Simulation summary

* AlAs$_3$In$_3$Sb (R3m, No. 160): vdW-DF2 bulk modulus K 37 GPa
* FeNi4 (Immm), +3% biaxial strain in the (100) plane: AM05 net spin moment 1.05 Bohr magnetons per atom [measured: unstrained FeNi4 (fcc, Fm-3m): saturation moment per atom = 1 μB (0 K)]
* CuHgLiPbTe$_4$ (I$\bar{4}$, No. 82): PET-MAD-S 1.6 (machine-learned potential) average volume per atom 32.5 Å³ per atom
* rock-salt strontium selenide (Fm$\bar{3}$m, No. 225): PBEsol longitudinal sound velocity v$_l$ (polycrystalline) 4.264 km s⁻¹, transverse acoustic velocity v$_T$ in polycrystalline form 2.508 km s⁻¹, Debye temperature (elastic) 267.2 K
* Pb$_5$SSe$_4$ (R3m, No. 160): rMS-RPBEl formation energy per atom -0.33 eV atom⁻¹
* Ti3Ta3C2N4 (P3m1), on the lattice of Ti3V3C2N4: r²SCAN average nearest-neighbor distance 2.073 Å, mean distance d$_{avg}$ of the 6 nearest atoms from the Ta site 2.129 Å
* Pt$_2$Se$_7$TeZr$_2$ (P3m1, No. 156), +1.5% uniaxial deformation along [1$\bar{1}$00], cell otherwise fixed: r²SCAN+D3(BJ) (remark: without LO-TO splitting) highest Γ-point phonon frequency 259 cm^-1
* FeB-type hafnium monosilicide, sheared by +2.25% between the [010] and [100] axes: PET-MAD-S 1.6 (machine-learned potential) ΔE vs. the undeformed cell 3.492 meV per atom, shear stress 2.985 GPa